compound; space group; system; functional; remark; formation energy [eV]
yttrium zirconium nitride (Y4ZrN5); No. 87; neutral Zr on the Y site, 30-atom cell, from the pure elements; r2SCAN+SOC; doubtful: it includes the strain energy of another functional's geometry; 0.2